r2SCAN meta-GGA run on amorphous InGaZnO4 of low density (5.24 g/cm³), O atom (bonded to 1 Ga and 2 Zn; 3.21 Å from the defect) at an O vacancy (charge 0; the missing O was bonded to 2 Ga and 1 Zn; nearest metals Ga at 1.6 Å, Ga at 1.7 Å, Zn at 2.6 Å, Ga at 3.3 Å and Zn at 3.5 Å) (remark: not checked against measurements; a learned potential made the glass; with the core hole its sign may differ) finished: initial-state O 1s core-level binding energy shift relative to the O average in the defect-free film = -0.15 eV, defect-induced initial-state shift in the O 1s binding energy of the same atom = -0.20 eV